{"formula": "Ga₂IrCr", "sg": "Fm3̄m", "case": "Rh(Ir), sublattice concentration 1/8", "xc": "r²SCAN", "substitution energy [eV]": -0.3}
{"formula": "Sc4ZrRh", "sg": "C2/m", "case": "(110) surface, 12.6 Å film", "xc": "vdW-DF-cx", "remark": "doubtful: it includes the strain energy of another functional's geometry", "surface energy [J/m²]": 1.8}
{"formula": "Nb₁₀Si₇", "sg": "P3̄1m", "xc": "HSEsol", "density of states within about 0.4 eV of the Fermi level [states/eV per atom]": 0.393}
{"formula": "Al₂Fe₃Si₃", "sg": "P1̄", "case": "Hf(Fe) (12-fold site), sublattice concentration 1/12", "xc": "PBEsol", "substitution energy [eV]": 3.7}
{"formula": "Ti₂Ge", "sg": "I4/mmm", "case": "Sn(Ge), sublattice concentration 1/10", "xc": "r2SCAN+SOC", "substitution energy [eV]": 1.1}
{"formula": "Pt₃Pd₂Te", "sg": "C2/m", "xc": "PBEsol", "volume [Å³ per atom]": 16}
{"formula": "FeSrB", "sg": "P4/nmm", "xc": "PBEsol", "density of states within about 0.4 eV of the Fermi level [states/eV per atom]": 0.796, "spin polarisation near the Fermi level [%]": -29.61, "largest spin moment on one atom [μB]": 0.734}
{"formula": "C15 NbCo2", "sg": "Fd-3m", "xc": "OFR2", "density of states within about 0.4 eV of the Fermi level [states/eV per atom]": 1.503}
{"formula": "Ga₂Zn₂MgBa", "sg": "P3̄m1", "case": "V(Ga)⁰, relative to the pure elements, supercell of 24 atoms", "xc": "PET-OMat-S (machine-learned potential)", "formation energy [eV]": 1.0}
{"formula": "In₅Te₂Se₂S", "sg": "R3m", "case": "P(S), sublattice concentration 1/4", "xc": "r²SCAN", "density of states within about 0.4 eV of the Fermi level [states/eV per atom]": 0.376}
{"formula": "UB₂C", "sg": "Pmma", "case": "(0 0 1) surface plane, thickness t = 8.1 Å", "xc": "r2SCAN+D4", "surface energy [J/m²]": 3.4}
{"formula": "POF", "sg": "P2₁", "case": "V(F)⁰, 36-atom simulation cell", "xc": "DD-r2SCANH", "calculated widest gap near the Fermi level [eV]": 5.315, "calculated gap between filled and empty levels [eV]": 5.315, "net spin moment of the cell [μB]": 1, "largest spin moment on one atom [μB]": 0.208}
{"formula": "Bi₂Mg₂RbCs", "sg": "P4mm", "case": "Li(Mg), sublattice concentration 1/8", "xc": "HSE06", "remark": "doubtful: it includes the strain energy of another functional's geometry", "substitution energy [eV]": 0.6}
{"formula": "AlLa₃S₆", "sg": "R3", "xc": "r²SCAN", "electron effective mass [electron masses]": 1.02}
{"formula": "Pb₅SSe₃Te", "sg": "Cm", "xc": "r²SCAN", "lattice constant a [Å]": 14.53, "lattice constant b [Å]": 4.388, "lattice constant c [Å]": 10.77}
{"formula": "Ta₂BaO₆", "sg": "C2/m", "case": "(1 1 0) surface plane, thickness t = 14.3 Å", "xc": "HISS+SOC", "electron affinity [eV]": 1.7}
{"formula": "ZrInAl2", "sg": "I-4m2", "case": "(100) surface, 6.0 Å film", "xc": "PBEsol", "remark": "doubtful", "density of states within about 0.2 eV of the Fermi level [states/eV per atom]": 0.724}
{"formula": "KCO", "sg": "I4/mmm", "xc": "SevenNet-0 (machine-learned potential)", "volume [Å³ per atom]": 19}
{"formula": "Ga₄CuCo₅", "sg": "P4/mmm", "xc": "MACE-MPA-0 (machine-learned potential)", "volume [Å³ per atom]": 12}
{"formula": "Ag₂RhF₈", "sg": "C2/m", "case": "(1 0 0) surface plane, thickness t = 14.5 Å", "xc": "AM05", "magnetic moment [μB per atom]": 0.1}
{"formula": "Cd₂EuSb₂", "sg": "P3̄m1", "case": "(0001) surface plane, thickness t = 14.9 Å", "xc": "MS-B86bl", "remark": "doubtful", "density of states within about 0.2 eV of the Fermi level [states/eV per atom]": 0.598}
{"formula": "Si3Ge2C", "sg": "Cmc21", "xc": "HSE06", "formation energy [eV per atom]": 0.1}
{"formula": "In₆Co", "sg": "P4/mmm", "case": "V(In)⁰ (site 3 of 3), 28-atom simulation cell", "xc": "BEEF-vdW", "density of states within about 0.4 eV of the Fermi level [states/eV per atom]": 0.587}
{"formula": "PtCoLa₂O₆", "sg": "P2₁/c", "xc": "r²SCAN", "calculated widest gap near the Fermi level [eV]": 1.339, "calculated gap between filled and empty levels [eV]": 1.339}